Computed values

We ran a dielectric-dependent hybrid + SOC on SrSnO<sub>3</sub>/CaSnO<sub>3</sub>, pseudomorphic on CaSnO<sub>3</sub>(001) and found that its VBO (SrSnO<sub>3</sub> relative to CaSnO<sub>3</sub>) is 0.010 eV, its computed band gap of SrSnO<sub>3</sub> is 4.523 eV and its computed band gap of CaSnO<sub>3</sub> is 4.986 eV.
We ran r2SCAN on ScGe on a diamond (001) substrate and found that its interface energy E<sub>int</sub> is 3.48 J m-2.
When a ZrSSe/WTeS heterobilayer is calculated with HSE06 with r2SCAN's spin-orbit shift, the computed band gap of WTeS is 1.649 eV and the computed band gap of ZrSSe is 1.376 eV.
We ran r2SCAN+rVV10 with HSE06 band edges on cubic La (110) on top of Sr<sub>3</sub>SiO (100) (remark: this method failed a lab check: a barrier's change between two metals on one substrate) and found that its barrier height Φ<sub>Bn</sub> is 0.56 eV and its barrier height Φ<sub>Bp</sub> is 0.12 eV.